## ordered Bi2S1.5Se1.5 [C2/m]
PBE+D3 results
direction-averaged hole mass mh (harmonic mean): 0.168 m_e

## MgSnGe4O6 [Pmm2]
rVV10 results
direction-averaged hole mass mh (harmonic mean): 1.089 m_e
max. Γ phonon freq. (computed cell): 551.3 cm⁻¹

## RbAlGeO4 [P63]
revPBE+D3(BJ) results
remark: doubtful
direction-averaged hole mass mh (harmonic mean): 2.353 m_e

## K2TlBi3S6 [C2/m]
PBEsol results
remark: doubtful: it relaxed to a cell whose proportions differ from the given one's by over 8%
direction-averaged hole mass mh (harmonic mean): 0.488 m_e
isotropic shear modulus μ (Hill approximation): 24.41 GPa
E_Hill: 61.75 GPa
max. Γ phonon freq. (computed cell): 246.3 cm⁻¹
mixing enthalpy with respect to R-3m TlBiS2 and R-3m KBiS2: -1.777 meV per atom
Poisson's ratio (Hill): 0.265

## Al5Sb2P2As [C2]
PBE results
direction-averaged hole mass mh (harmonic mean): 0.264 m_e
mixing enthalpy with respect to I-4 Al5P4As and I-4 Al5Sb4As: 28.11 meV per atom

## AgBi2S3Br [P2_1/m]
PBEsol results
direction-averaged hole mass mh (harmonic mean): 0.526 m_e
isotropic shear modulus μ (Hill approximation): 19.26 GPa
E_Hill: 51.94 GPa
Poisson's ratio (Hill): 0.348
polycrystalline longitudinal sound velocity: 3.402 km s⁻¹

## Sb2O2BrI [P4mm], freestanding sheet, 2 ML
GLLB-SC results
remark: doubtful
direction-averaged hole mass mh (harmonic mean): 0.706 m_e

## Al5InWO12 [P1]
PBEsol results
remark: doubtful
direction-averaged hole mass mh (harmonic mean): 3.144 m_e

## SiGeN2O [Cc]
PBEsol results
remark: doubtful
direction-averaged hole mass mh (harmonic mean): 4.954 m_e

## ScInGe2O7 [C2]
LDA results
direction-averaged hole mass mh (harmonic mean): 1.512 m_e

## TiWO5 [Pmn21]
PBE results
direction-averaged hole mass mh (harmonic mean): 2.364 m_e

## YLuTa2O8 [P2]
PBE results
direction-averaged hole mass mh (harmonic mean): 3.113 m_e
isotropic shear modulus μ (Hill approximation): 50.59 GPa
E_Hill: 127.3 GPa
max. Γ phonon freq. (computed cell): 788.6 cm⁻¹
mixing enthalpy with respect to P2/c YTaO4 and P2/c LuTaO4: 2.922 meV per atom
Poisson's ratio (Hill): 0.258

## Pb3Hf2TiO9 [Cm]
PBEsol results
remark: doubtful
direction-averaged hole mass mh (harmonic mean): 0.720 m_e

## Nb2O5 [Pbam]
PBEsol results
remark: doubtful
direction-averaged hole mass mh (harmonic mean): 4.870 m_e

## Sc2Zn2InGaO8 [Cm]
r²SCAN results
direction-averaged hole mass mh (harmonic mean): 1.969 m_e
mixing enthalpy with respect to R3m ScZnInO4 and R3m ScZnGaO4: -4.818 meV per atom

## massicot (lead(II) oxide), freestanding sheet, 1-layer slab
r2SCAN+D3(BJ) results
direction-averaged hole mass mh (harmonic mean): 1.487 m_e

## Al3InGa2As6 [P1]
PBEsol results
direction-averaged hole mass mh (harmonic mean): 0.149 m_e
mixing enthalpy with respect to Cc In2GaAs3 and Cc Al2GaAs3: 3.841 meV per atom

## Cd2MgZn7Te10 [Pm]
PBEsol results
direction-averaged hole mass mh (harmonic mean): 0.240 m_e
mixing enthalpy with respect to R3m CdZn4Te5 and R3m CdMg4Te5: 5.026 meV per atom

## SnGeSe3S [P1]
PBE+D3(BJ) results
direction-averaged hole mass mh (harmonic mean): 0.414 m_e

## ZrS3, sheet
r2SCAN+D3(BJ)-ATM results
direction-averaged hole mass mh (harmonic mean): 0.519 m_e

## ordered BeTe0.25Se0.75 [P-43m]
PBE+D3(BJ) results
direction-averaged hole mass mh (harmonic mean): 0.330 m_e

## YScAlN3 [P2/m]
PBEsol results
direction-averaged hole mass mh (harmonic mean): 0.423 m_e
isotropic shear modulus μ (Hill approximation): 123.7 GPa
E_Hill: 308.2 GPa
max. Γ phonon freq. (computed cell): 680.1 cm⁻¹
Poisson's ratio (Hill): 0.246
polycrystalline longitudinal sound velocity: 8.602 km s⁻¹

## LaY3Zr4O14 [R-3m]
r²SCAN results
remark: doubtful
direction-averaged hole mass mh (harmonic mean): 0.922 m_e

## Cu2AgTeS3Cl [Cm]
PBE results
remark: doubtful
direction-averaged hole mass mh (harmonic mean): 1.013 m_e